Computed values

| compound | case | theory | remark | E_a,fwd [eV] | reverse barrier [eV] |
|---|---|---|---|---|---|
| intact Si–O bond close to the SiO2/polar-face 4H-SiC interface | 1.7 Å into the amorphous SiO2 from interface 1, the Si face, (0001), of 4H-SiC against SiO2, total charge 0, reaction: among the atoms of Si-O + HF, a step that breaks F-H and forms Si-F and O-H | r2SCAN+rVV10 | one path at one site in one model; a more direct path may be much lower; not checked against measurements | 1.08 | 0.18 |
| regular O atom near the interface of SiO2 on Si0.5Ge0.5(001) strained to Si | 0.1 Å into the Si0.5Ge0.5 from interface 2, total charge +1, reaction: H in a bond of the channel → H on the interface's O | r²SCAN | one path at one site in one model; more than one step, with one saddle converged; not checked against measurements | 1.61 | 1.51 |